Simulation summary

HSE06 run on O vacancy with 2 added H atoms near the amorphous Al2O3/amorphous InGaZn4O7 interface, 6.4 Å into the amorphous InGaZn4O7 from interface 1 (remark: one site in one model; one charge is only metastable; the glass itself may hold the carrier; the passivant doesn't stay bonded at the defect; a nearby site is lower; a lower state of another sort isn't counted; includes a wider rearrangement of the stack; this method missed its lab check) finished: +2/0 trap level above the valence band edge of amorphous InGaZn4O7 = 2.84 eV
HSE06 run on near-interface oxygen vacancy in a-HfO2/a-InGaZn4O7, 0.2 Å into the amorphous HfO2 from interface 1 (remark: one site in one model; one charge is only metastable; the defect moves or rebonds away from this site; includes a wider rearrangement of the stack; a lower structure may be missing; this method missed its lab check) finished: +2/+1 trap level above the valence band edge of amorphous InGaZn4O7 = 5.34 eV